CaV$_2$O$_4$ (No. 14) by r2SCAN+U -> shear modulus 101 GPa, Young's modulus 257 GPa
CsHf$_{25}$C$_{20}$Sb$_{10}$ (No. 12) by r2SCAN+rVV10 -> shear modulus 34 GPa, Young's modulus 87 GPa
Li$_4$ScHf$_2$N$_5$ (No. 11) by r2SCAN -> shear modulus 131 GPa, Young's modulus 306 GPa
Zr$_3$SbO$_8$ (No. 1) by r2SCAN -> shear modulus 77 GPa, Young's modulus 201 GPa
Zr$_6$VBr$_{11}$ (No. 2) by r2SCAN+rVV10 -> shear modulus 15 GPa, Young's modulus 36 GPa
SnPBr (No. 88) by r2SCAN+rVV10 -> shear modulus 9 GPa, Young's modulus 23 GPa
PdPt$_3$Sn$_4$S$_4$ (No. 1) by r2SCAN+rVV10 -> shear modulus 65 GPa, Young's modulus 166 GPa
ScHfNb$_2$C$_4$ (No. 10) by r2SCAN -> shear modulus 199 GPa, Young's modulus 476 GPa
Zr$_3$C$_2$ (No. 70) by r2SCAN -> shear modulus 112 GPa, Young's modulus 273 GPa
Y$_4$BiS$_2$ (No. 63) by r2SCAN+rVV10 -> shear modulus 40 GPa, Young's modulus 103 GPa
Ca3AuN (Pm-3m) by r2SCAN+rVV10 -> shear modulus 32 GPa, Young's modulus 83 GPa
MgIrZn (No. 74) by r2SCAN -> shear modulus 60 GPa, Young's modulus 158 GPa